An N atom (bonded to 1 H at 1.02 Å and 2 Si at 1.70 to 1.72 Å; at the interface) in a stack of Si<sub>3</sub>N<sub>4</sub>-covered Si(001) was studied in HSE06 (remark: one small model of the interface), where its q_N (IAO, ground state) equals -1.01 e.

Within HSE06, an N atom (bonded to 3 Si at 1.74 to 1.79 Å; 2.7 Å into the amorphous Si3N4 from the interface) in a stack of SiO<sub>2</sub>/Si<sub>3</sub>N<sub>4</sub> interface model 2 (remark: one small model of the interface) is found to have a q_N (IAO, ground state) of -1.11 e.

Within HSE06, an N atom (bonded to 2 Si at 1.64 to 1.65 Å with an angle of 151°; 3.8 Å from the defect's centre; 1.7 Å into the amorphous Si3N4 from the interface at the N face (000-1) of Al0.25Ga0.75N) at an N vacancy (charge -1; 1.4 Å into the amorphous Si3N4 from the interface at the N face (000-1) of Al0.25Ga0.75N) in a stack of Si<sub>3</sub>N<sub>4</sub>/Al<sub>0.25</sub>Ga<sub>0.75</sub>N system (polar Al<sub>0.25</sub>Ga<sub>0.75</sub>N orientations) (remark: one small model of the interface) is found to have a q_N (IAO, ground state) of -1.18 e.

An N atom (bonded to 1 Al at 1.91 Å and 3 Ga at 1.95 to 1.96 Å; 3.9 Å from the defect's centre; 3.5 Å into the Al0.25Ga0.75N from the interface at the Ga face (0001) of GaN) at interstitial H (charge -1; 2.3 Å into the Al0.25Ga0.75N from the interface at the Ga face (0001) of GaN) in a stack of pseudomorphic Al0.25Ga0.75N on GaN(0001) was studied in HSE06 (remark: one small model of the interface; the alloy is an ordered stand-in), where its q_N (IAO, ground state) equals -0.91 e.

Within HSE06, an added N atom (bonded to 2 Si at 1.63 Å with an angle of 140°; 0.1 Å into the Si0.5Ge0.5 from the interface) at an O vacancy with added N (charge -1; 0.1 Å into the Si0.5Ge0.5 from the interface) in a stack of SiO<sub>2</sub>/Si<sub>0.5</sub>Ge<sub>0.5</sub>(001) strained to Si (remark: one small model of the interface; the alloy is an ordered stand-in; includes a wider rearrangement of the stack; atoms move off their sites) is found to have a q_N (IAO, ground state) of -1.15 e.

Within HSE06, an added N atom (bonded to 1 Ga at 1.89 Å, 1 Zn at 1.95 Å and 2 In at 2.14 to 2.24 Å; 2.5 Å into the amorphous InGaZnO4 from the interface) at an O vacancy with added N (charge -1; 2.5 Å into the amorphous InGaZnO4 from the interface) in a stack of a-Al<sub>2</sub>O<sub>3</sub> on a-InGaZnO<sub>4</sub> (remark: one small model of the interface; includes a wider rearrangement of the stack) is found to have a q_N (IAO, ground state) of -1.11 e.

An added N atom (bonded to 3 Si at 1.76 to 1.85 Å; 1.1 Å into the Si from the interface) at a Si dangling bond (backed by three Si, a centre of the Pb family) with N in place of the Si (charge 0; 1.1 Å into the Si from the interface) in a stack of SiO2 on Si(001) (model 3) was studied in HSE06 (remark: one small model of the interface), where its q_N (IAO, ground state) equals -1.01 e.

An N atom (bonded to 4 Ga at 1.89 to 2.05 Å; 4.7 Å from the defect's centre; 1.2 Å into the GaN from the interface at the N face (000-1) of GaN) at an N vacancy (charge +3; 5.9 Å into the GaN from the interface at the N face (000-1) of GaN) in a stack of SiO<sub>2</sub>/GaN system (polar GaN orientations) was studied in HSE06 (remark: one small model of the interface), where its q_N (IAO, ground state) equals -0.91 e.

Within HSE06, an N atom (bonded to 1 H at 1.01 Å and 3 Ga at 1.95 to 1.98 Å; 1.1 Å into the GaN from the interface at the N face (000-1) of GaN) in a stack of (0001) GaN capped with HfO<sub>2</sub> (remark: one small model of the interface) is found to have a q_N (IAO, ground state) of -0.82 e.

An N atom (bonded to 3 Si at 1.70 to 1.72 Å; 4.7 Å from the defect's centre; 3.7 Å into the amorphous Si4O5N2 from the interface) at interstitial H (charge -1; 4.2 Å into the amorphous Si4O5N2 from the interface) in a stack of Si4O5N2 on Si(001) was studied in HSE06 (remark: one small model of the interface), where its q_N (IAO, ground state) equals -1.18 e.